Crystal & Space group & Case & Functional & Remark & Result \\
\hline
Mn3BN3 & P4/mmm & - & DFT-PBE & - & density of states within about 0.2 eV of the Fermi level 0.642 states/eV per atom; spin polarisation near the Fermi level -13.84 %; largest spin moment on one atom 2.768 μB \\
trigonal PbZrNAs & P3m1, no. 156 & at 1 GPa & rev-vdW-DF2 & - & density of states within about 0.2 eV of the Fermi level 0.411 states/eV per atom; mean Fermi velocity 6.997 10⁵ m/s \\
ψ-Au3In2 & - & - & vdW-DF-cx & - & density of states within about 0.2 eV of the Fermi level 0.265 states/eV per atom \\
rhombohedral LiCu & R-3m, no. 166 & - & DFT-PBE & - & density of states within about 0.2 eV of the Fermi level 0.340 states/eV per atom; mean Fermi velocity 8.986 10⁵ m/s \\
Ag6ZnIn & P4/mmm & -1.6% uniaxial strain along [100] & DFT-PBE & - & density of states within about 0.2 eV of the Fermi level 0.297 states/eV per atom; energy relative to the unstrained cell 0.692 meV/atom; uniaxial stress, positive in tension -0.571 GPa \\
monoclinic Sn3Ge5 & Cm, no. 8 & - & DFT-PBEsol & - & density of states within about 0.2 eV of the Fermi level 0.157 states/eV per atom \\
tetragonal Co2HfSi2 & I4/mmm, no. 139 & +1.6% biaxial strain in the (001) plane, other dimensions held & DFT-PBEsol & - & density of states within about 0.2 eV of the Fermi level 0.576 states/eV per atom; energy relative to the unstrained cell 9.357 meV/atom; mean in-plane stress, positive in tension 6.828 GPa \\
HfRuWN3 & I4mm & - & DFT-PBEsol & - & density of states within about 0.2 eV of the Fermi level 0.517 states/eV per atom \\
NbO2 (niobium(IV) oxide) & - & sheet, +1.6% uniaxial strain along a shortest lattice vector, other dimensions held & DFT-PBE & doubtful: the cells may differ in a second way, such as a distortion that only some of them made, so their differences needn't come from the stated change & density of states within about 0.2 eV of the Fermi level 0.667 states/eV per atom; energy relative to the unstrained cell 2.058 meV/atom; uniaxial stress, positive in tension 2.726 N/m \\
tetragonal MnFe & P4/mmm, no. 123 & - & DFT-PBE & doubtful & density of states within about 0.2 eV of the Fermi level 1.532 states/eV per atom; mean Fermi velocity 3.086 10⁵ m/s; Drude plasma energy (mean over directions) 6.763 eV; Drude plasma energy (in the basal plane) 6.784 eV; Drude plasma energy (along c) 6.721 eV; resistivity times mean free path, ρλ (mean over directions) 4.492 10⁻¹⁶ Ω m² \\
Ag4NCl & P-6m2 & - & DFT (LDA) & - & density of states within about 0.2 eV of the Fermi level 0.237 states/eV per atom \\
monoclinic Al2CuSn & C2/m, no. 12 & at 0.5 GPa & DFT-PBEsol & - & density of states within about 0.2 eV of the Fermi level 0.398 states/eV per atom; mean Fermi velocity 10.38 10⁵ m/s \\
orthorhombic VWMoSi6 & Fmm2, no. 42 & - & WC & - & density of states within about 0.2 eV of the Fermi level 0.332 states/eV per atom \\
tetragonal VO2 (vanadium(IV) oxide) & P4_2/mnm, no. 136 & on the lattice of NbO2 & DFT-PBE & - & density of states within about 0.2 eV of the Fermi level 0.651 states/eV per atom; spin polarisation near the Fermi level 99.81 % \\
modderite (cobalt monoarsenide) & - & -1.5% biaxial strain in the (001) plane & DFT-PBE & - & density of states within about 0.2 eV of the Fermi level 0.566 states/eV per atom; spin polarisation near the Fermi level 19.47 %; largest spin moment on one atom 0.290 μB; energy relative to the unstrained cell 5.175 meV/atom; mean in-plane stress, positive in tension -4.286 GPa \\
rhombohedral Nb3V3Sn2 & R32, no. 155 & +0.8% biaxial strain in the (0001) plane & DFT (LDA) & - & density of states within about 0.2 eV of the Fermi level 1.323 states/eV per atom; energy relative to the unstrained cell 0.894 meV/atom; mean in-plane stress, positive in tension 1.624 GPa \\